Simulation summary

ordered Ta0.2Nb0.8N in P-6m2, hexagonal, W replacing Ta (WTa), 1/4 substitution by r2SCAN meta-GGA -> energy of substitution 1.62 eV
ordered Ge0.25Si0.75O2 in Immm, orthorhombic, Sb replacing Ge (SbGe), 1/4 substitution by r²SCAN+D3(BJ) (remark: doubtful: it includes the strain energy of another functional's geometry) -> energy of substitution 4.61 eV
ordered Hf0.75Zr0.25S2 in P-3m1, trigonal, Y replacing Hf (YHf) (site 1 of 2), 1/9 substitution by rVV10 -> energy of substitution 0.34 eV
PbSnSSe in P3m1, trigonal, As replacing Se (AsSe), 1/9 substitution by PET-OMat-S (machine-learned potential) (remark: doubtful: it includes the strain energy of another functional's geometry) -> energy of substitution 1.20 eV